{"compound": "interstitial H in amorphous InGaZnO4 of low density (4.75 g/cm³)", "system": "charge -1, with H bonded to Zn at 1.64 Å, In at 2.12 Å, Zn at 2.13 Å, and 2.48 Å from the nearest O", "method": "DFT-r2SCAN", "remark": "a learned potential made the glass; this method's wavenumbers just missed their lab check", "highest harmonic wavenumber of H [cm-1]": 1554, "QB(H) [e]": -0.47}